Calculations on Co replacing Hf in HZO (HfZrO4) [Pc] (polar orthorhombic phase, Hf and Zr in alternate (001) planes, charge -3, spin 1, about C1 symmetry) with HSE06 yield a net spin on all the Co atoms of 2.04 electrons, a net spin on all the Hf atoms of -0.01 electrons, a net spin on all the O atoms of 0.04 electrons and a net spin on all the Zr atoms of -0.07 electrons.
With HSE06, we obtain for Co on Ti's site in anatase TiO2 [I41/amd] (charge -2, spin 3/2, about C2 symmetry) a net spin on all the Co atoms of 2.73 electrons, a net spin on all the O atoms of 0.21 electrons and a net spin on all the Ti atoms of 0.07 electrons.